First-principles data

According to r²SCAN, a Ga atom (bonded to 5 O; 2.55 Å from the defect) at interstitial H (charge -1; as a hydroxyl; nearest metals Ga at 2.3 Å, Ga at 2.5 Å, Ga at 2.5 Å, Ga at 2.6 Å and Ga at 2.7 Å) in amorphous phase of In-Ga-Zn-O with 1:4:1 cation stoichiometry (remark: not checked against measurements; a learned potential made the glass; it may ionize in a larger cell; metals trap two of the electrons, and in HSE06 such forms are almost never as stable as charge +1; without the cell's charged background, about 0.2 eV higher per unit of positive charge; with the core hole its sign may differ) has an initial-state Ga 1s core-level binding energy shift relative to the Ga average in the defect-free film of 0.33 eV and an initial-state Ga 1s core-level shift (CLS) from the same atom's binding energy in the pristine structure of 0.17 eV.
According to r²SCAN, a Ga atom (bonded to 4 O; to 5 O without the defect; 2.52 Å from the defect) at an O vacancy holding one H (charge +1; as H on metal; the missing O was bonded to 1 In and 2 Ga; nearest metals Ga at 1.9 Å, In at 2.3 Å, Ga at 2.5 Å, Ga at 2.8 Å and Ga at 3.5 Å) in amorphous indium gallium oxide with an atomic In:Ga ratio of 1:2 (remark: not checked against measurements; a learned potential made the glass; without the cell's charged background, about 0.2 eV higher per unit of positive charge; with the core hole its sign may differ) has an initial-state Ga 1s core-level binding energy shift relative to the Ga average in the defect-free film of 0.40 eV and an initial-state Ga 1s core-level shift (CLS) from the same atom's binding energy in the pristine structure of 0.54 eV.
According to r²SCAN, a Ga atom (bonded to 5 O; 3.84 Å from the defect) at an O vacancy holding one H (charge +1; as H on metal; the missing O was bonded to 3 Ga; nearest metals Ga at 1.7 Å, Ga at 1.8 Å, Ga at 2.6 Å, Ga at 3.3 Å and Ga at 3.4 Å) in amorphous gallium zinc oxide with an atomic Ga:Zn ratio of 5:1 (remark: not checked against measurements; a learned potential made the glass; includes a lasting rearrangement of the glass; without the cell's charged background, about 0.2 eV higher per unit of positive charge; with the core hole its sign may differ) has an initial-state Ga 1s core-level binding energy shift relative to the Ga average in the defect-free film of 0.22 eV and an initial-state Ga 1s core-level shift (CLS) from the same atom's binding energy in the pristine structure of 0.12 eV.
According to r²SCAN, a Ga atom (bonded to 4 O; 3.38 Å from the defect) at an O vacancy (charge +2; the missing O was bonded to 3 Ga; nearest metals Ga at 1.4 Å, Ga at 2.2 Å, Ga at 2.4 Å, Ga at 3.4 Å and Ga at 3.5 Å) in amorphous indium gallium oxide with an atomic In:Ga ratio of 1:5 (remark: not checked against measurements; a learned potential made the glass; the structure isn't a minimum in HSE06; includes a lasting rearrangement of the glass; without the cell's charged background, about 0.2 eV higher per unit of positive charge; with the core hole its sign may differ) has an initial-state Ga 1s core-level binding energy shift relative to the Ga average in the defect-free film of 0.33 eV and an initial-state Ga 1s core-level shift (CLS) from the same atom's binding energy in the pristine structure of 0.56 eV.
At the r²SCAN level, a Ga atom (neighbours O at 1.85, 1.85 and 1.92 Å; H at 1.54 Å; nearest metal Ga at 3.08 Å; 1.54 Å from the defect) at an O vacancy holding two H (charge 0; as two H on metals; the missing O was bonded to 2 Ga and 1 Zn; nearest metals Ga at 1.7 Å, Ga at 2.9 Å, Ga at 3.1 Å, Zn at 3.6 Å and Ga at 3.7 Å) in amorphous Ga-Zn oxide (Ga:Zn = 1:1) (remark: not checked against measurements; a learned potential made the glass; includes a lasting rearrangement of the glass; with the core hole its sign may differ) shows an initial-state Ga 1s core-level binding energy shift relative to the Ga average in the defect-free film of -0.12 eV and an initial-state Ga 1s core-level shift (CLS) from the same atom's binding energy in the pristine structure of -0.17 eV.
According to r²SCAN, a Ga atom (bonded to 4 O; 3.56 Å from the defect) at an O vacancy holding one H (charge +1; as H on metal; the missing O was bonded to 3 Ga; nearest metals Ga at 1.6 Å, Ga at 2.2 Å, Ga at 2.7 Å, Zn at 3.2 Å and Ga at 3.5 Å) in amorphous gallium zinc oxide with an atomic Ga:Zn ratio of 2:1 (remark: not checked against measurements; a learned potential made the glass; without the cell's charged background, about 0.2 eV higher per unit of positive charge; with the core hole its sign may differ) has an initial-state Ga 1s core-level binding energy shift relative to the Ga average in the defect-free film of -0.07 eV and an initial-state Ga 1s core-level shift (CLS) from the same atom's binding energy in the pristine structure of -0.03 eV.